Formula  System  Method  Remark  Result
N2O* → NO* + N* step on Mo(110) with a PhCH3 precoverage of 1.1 nm⁻²  1.75 nm² cell  RPBE//rev-vdW-DF2  not checked against measurements; an adsorbed state may be short-lived; it may split as it lands  surface reaction energy ΔE, each adsorbate in its own cell -2.30 eV
dissociation of adsorbed SiF2CH3 into adsorbed SiFCH3 and F on the Co/Si-terminated CoSi2(110) surface  -  optB88-vdW//rev-vdW-DF2  not checked against measurements  surface reaction energy ΔE, each adsorbate in its own cell 0.27 eV
HCOOH* dissociation to HCOO* and H* on the Ru(0001) surface at a Cp precoverage of 1.9 nm⁻²  1.59 nm² cell  optB88-vdW//rev-vdW-DF2  not checked against measurements  surface reaction energy ΔE, each adsorbate in its own cell -1.36 eV
(OH + H)/AlN(10-10) (1 OH per top Al site, 1 H per top N site)  etch step *Al + *NH2 + HCl(g) → *Al-Cl + NH3(g) (HCl turning NH2 into NH3; once the site has reacted with 1 HCl), 0.93 nm² cell  r2SCAN+rVV10  not checked against measurements; other bonds change too; the surface is metastable, as it has a lower form  E(separated products) − E(separated reactants) at the best site found -0.21 eV
the reaction CH3N(CH)CH2* → CH3NCH2* + CH* on Al-terminated NiAl(100)  -  optB88-vdW//rev-vdW-DF2  not checked against measurements  surface reaction energy ΔE, each adsorbate in its own cell -0.61 eV
Ta2O5 in non-crystalline form  reaction Ta-O + HCl → Ta-Cl + H-O of one molecule with one Ta-O bond, lowest found in a search over such bonds  PBE0-D3(BJ) on r2SCAN+rVV10 geometries  the same calculation in r2SCAN+rVV10 missed its lab check on reaction energies; a learned potential made the glass; the search is unsure in glasses with a metal; the attacked bond doesn't fully break  E(product) − E(empty glass) − E(free molecule) -1.07 eV
HfSi(210) surface reaction SiCl3* → SiCl2* + Cl* (Si-terminated slab, cell edges b < c < a)  -  rev-vdW-DF2  not checked against measurements  surface reaction energy ΔE, each adsorbate in its own cell -0.35 eV
reaction Zr(CH2)(CH3)Cp2* → Zr(CH3)Cp2* + CH2* on Si-terminated ZrSi2(021) (axes c < a < b)  -  RPBE//rev-vdW-DF2  this method puts whole depositions too far uphill  surface reaction energy ΔE, each adsorbate in its own cell 0.45 eV
bond-scission step SiCl2N(C(CH3)(NCH3))(CH3)* -> SiClN(C(CH3)(NCH3))(CH3)* + Cl* on Ni/Si-terminated NiSi(010) in the b < a < c axis setting  -  rev-vdW-DF2  not checked against measurements  surface reaction energy ΔE, each adsorbate in its own cell -0.35 eV
hydrogenated amorphous silicon carbonitride (SiCN:H) with 21% H (modelled as Si46N32C26H28)  reaction Si-H + HCl → Si-Cl + H2 of one molecule with one Si-H bond, at one 1.5 Å bond picked as typical, with the attacked Si bonded to H at 1.50, C at 1.82, C at 1.84 and C at 1.88 Å, and the leaving H to 1 Si  r2SCAN on r2SCAN+rVV10 geometries  the same calculation in r2SCAN+rVV10 missed its lab check on reaction energies; the glass is a bond-switching model; this glass's gap and easiest reactions may be those of defects  ΔE_rxn (vs. free molecule + empty glass, by-product removed to the gas phase, negative = favourable) -0.50 eV
the reaction Rh(cyclo[CCH2CH2CHCHCH2CH2CH])(acac)* → Rh(acac)* + cyclo[CCH2CH2CHCHCH2CH2CH]* on Rh(100)  acac: acetylacetonate  optB88-vdW//rev-vdW-DF2  this method puts whole depositions too far uphill  surface reaction energy ΔE, each adsorbate in its own cell 0.37 eV
elementary step CH3OH* → CH3* + OH* over Ir(111) in the presence of 2.9 preadsorbed CH2CHCH2 species per nm²  1.03 nm² cell  r2SCAN+rVV10//rev-vdW-DF2  not checked against measurements  surface reaction energy ΔE, each adsorbate in its own cell -0.37 eV
GeSe2 in non-crystalline form  reaction Se-Se + HBr → Se-Br + H-Se of one molecule with one Se-Se bond, at one 2.35 Å bond picked as typical, with the attacked Se bonded to 1 Se and 1 Ge, and the leaving Se to 1 Se and 1 Ge at an angle of 91° to the bond  r2SCAN on r2SCAN+rVV10 geometries  the same calculation in r2SCAN+rVV10 missed its lab check on reaction energies; a learned potential made the glass; includes a lasting rearrangement of the glass  E(product) − E(empty glass) − E(free molecule) 0.47 eV
surface step AlH3(N(CH3)3)* → AlH2(N(CH3)3)* + H* on the Al/Ru-terminated RuAl(110) surface  -  RPBE//rev-vdW-DF2  this method puts whole depositions too far uphill  surface reaction energy ΔE, each adsorbate in its own cell -0.31 eV
OH-terminated amorphous SiO2 (4.1 OH/nm²)  reaction O-H* + O-TiI3* → (O)2TiI2* + HI (later ligand exchange; following O-H* + TiI4 → O-TiI3* + HI; the grafted Ti is bonded to one O and one OH of the surface), 1.45 nm² cell  HSE06-D3(BJ)//r2SCAN+rVV10  not checked against measurements; one patch of a glass that a learned potential made  overall reaction energy, products separated 0.53 eV; energy change of reaction up to the adsorbed products 0.19 eV; energy cost of desorbing the gaseous product from the surface 0.35 eV
otherwise bare Si(001)-2×1 with a single-atomic-layer Ge termination  reaction SiH2Cl* → SiHCl* + H* (decomposition of an adsorbed fragment; the group's H moves to a surface Ge atom that is two bonds from its site) at the two atoms of one dimer (Ge-SiH2Cl and Ge-Cl), 2.36 nm² cell  rev-vdW-DF2//r2SCAN+rVV10  not checked against measurements; the reference surface relaxed to a lower form  net energy change on reaction, ΔE 1.12 eV; reaction energy into the product at the optimal site identified -0.12 eV